Simulation summary

At the r2SCAN+rVV10 level, orthorhombic Ba$_2$ZnBi$_2$(010) covered by face-centered cubic gold(110), fit 2 shows a shortest nearest-neighbour distance across the interface of 2.81 Å and an interface dipole Δ of 2.28 eV.

At the r2SCAN+rVV10 with HSE06 band edges level, Fddd RuAl2(001) on P21/c BaO2H2(10-1), fit 2 shows a valence band lineup (film measured from the substrate) of 4.55 eV and a conduction band lineup (film measured from the substrate) of -1.33 eV.

According to r2SCAN+rVV10, orthorhombic perovskite sodium magnesium fluoride (010) covered by cubic aluminum phosphide (110), fit 2 has a work of separation (WoS) of 0.679 J/m^2, a shortest nearest-neighbour distance across the interface of 1.74 Å and an interface dipole Δ of 1.77 eV.

At the r2SCAN with HSE06 band edges level, a vanadium/InGaP$_2$(110) Schottky contact (remark: this method failed a lab check: a barrier's change between two contacts on one III–V crystal; this method failed a lab check: a barrier's change between two nitrides or other such compounds on Si or Ge) shows an electron Schottky barrier of 0.892 eV and a hole Schottky barrier of 0.841 eV.

At the r2SCAN+rVV10 with HSE06 band edges level, hexagonal molybdenum disulfide (0001)/rhombohedral zinc metagermanate (0001) shows a valence band lineup (film measured from the substrate) of 1.37 eV and a conduction band lineup (film measured from the substrate) of -1.65 eV.

At the r2SCAN level, the a-ZrO$_2$/Ba$_3$Pt interface (remark: a learned potential made the glass; this method failed a lab check: effective work function on HfO₂) shows a gate electrode EWF of 3.54 eV.

At the r2SCAN+rVV10 with HSE06 band edges level, titanium dioxide (110) [P4$_2$/mnm]/cubic barium stannate (110), fit 2 shows a valence band lineup (film measured from the substrate) of 0.923 eV and a conduction band lineup (film measured from the substrate) of 1.71 eV.

According to r2SCAN+rVV10, rhombohedral boron(01-12) covered by body-centered cubic molybdenum(100) has a shortest nearest-neighbour distance across the interface of 2.06 Å and an interface dipole Δ of -0.735 eV.

At the r2SCAN+rVV10 level, R-3m B(11-20) on F-43m GaAs(110) shows a work of separation (WoS) of 1.65 J/m^2, a shortest nearest-neighbour distance across the interface of 1.98 Å and an interface dipole Δ of -0.752 eV.

According to r2SCAN+rVV10 with HSE06 band edges, P63mc AlN(11-20) on P4/mmm Ca3BN3(110) has a valence band lineup (film measured from the substrate) of -1.19 eV and a conduction band lineup (film measured from the substrate) of 3.16 eV.

At the r2SCAN+rVV10 level, cubic nickel monoaluminide (110) covered by rhombohedral antimony(0001) shows a work of separation (WoS) of 1.03 J/m^2, a shortest nearest-neighbour distance across the interface of 2.46 Å and a ΔΦ (film relative to the substrate) of -0.627 eV.

At the r2SCAN+rVV10 level, corundum-type chromia(01-12) covered by orthorhombic Nb$_3$B$_4$(001) (remark: this method failed a lab check: work of separation) shows a work of separation (WoS) of 2.92 J/m^2.

At the r2SCAN+rVV10 with HSE06 band edges level, Fm-3m Xe(110) on Pn-3m Cu2O(110) shows a valence band lineup (film measured from the substrate) of -4.28 eV and a conduction band lineup (film measured from the substrate) of 0.737 eV.

According to r2SCAN+rVV10 with HSE06 band edges, trigonal germanium dioxide (10-11)/B3 aluminum antimonide (110) has a valence band lineup (film measured from the substrate) of -3.60 eV and a conduction band lineup (film measured from the substrate) of 0.275 eV.

At the r2SCAN+rVV10 level, R3m InGaZnO4(11-20) on P2/c ScTaO4(010) shows a work of separation (WoS) of 1.08 J/m^2, a shortest nearest-neighbour distance across the interface of 2.01 Å and an interface dipole Δ of -0.351 eV.

At the a dielectric-dependent hybrid+SOC level, SrHf$_x$Ti$_{1-x}$O$_3$ (x = 0.75)/Ba$_{0.5}$Sr$_{0.5}$Zr$_{0.75}$Sn$_{0.25}$O$_3$ (substrate: SrHf$_{0.75}$Ti$_{0.25}$O$_3$(001)) (remark: this method failed a lab check: barrier for electrons) shows a conduction band lineup (second layer measured from the first layer) of 1.01 eV.

At the r2SCAN+rVV10 level, kesterite-type CZTS(001) covered by spinel magnesium scandium sulfide (100) shows a work of separation (WoS) of 0.808 J/m^2, a shortest nearest-neighbour distance across the interface of 2.22 Å and an interface dipole Δ of 0.995 eV.

At the r2SCAN+rVV10 level, the calcium(111)/N-ended ditantalum nitride (11−21) interface shows an interfacial cleavage energy of 1.83 J/m^2, a work of adhesion (capped at twice the metal surface energy) of 1.12 J/m^2, a Young's contact angle of 0 degrees and a film–substrate separation of 1.54 Å.

At the r2SCAN+rVV10 with HSE06 band edges level, CdBr2 on GeSe (remark: this method failed a lab check: barrier for holes) shows a valence band lineup (bottom layer measured from the top layer) of 2.93 eV.

At the r2SCAN+rVV10 with HSE06 band edges level, tetragonal Ca$_4$As$_2$O(001)/tetragonal tin dioxide (100) shows a valence band lineup (film measured from the substrate) of 3.49 eV and a conduction band lineup (film measured from the substrate) of 2.50 eV.

According to r2SCAN+rVV10 with HSE06 band edges, monoclinic aluminum niobate (001) with a tetragonal diplatinum silicide (100) overlayer (remark: this method failed a lab check: a barrier's change between two metals on one substrate) has an electron Schottky barrier of 0.924 eV and a hole Schottky barrier of 4.19 eV.

At the r2SCAN+rVV10 level, the cadmium(10-10)/monolayer zirconium triselenide junction (remark: the sheet didn't stay whole) shows a vacuum level shift on adding the 2D layer of 0.985 eV.

At the r2SCAN+rVV10 level, P-3m1 NiTe2(0001) on I4/mmm In(101) shows a work of separation (WoS) of 0.796 J/m^2, a shortest nearest-neighbour distance across the interface of 3.08 Å and a ΔΦ (film relative to the substrate) of 0.695 eV.

At the r2SCAN+rVV10 level, bilayer VGeTe$_3$ shows a k$_n$ of 46.7 GPa/nm, a shear stiffness of 15.5 GPa/nm and an interlayer distance between facing atomic planes of 3.39 Å.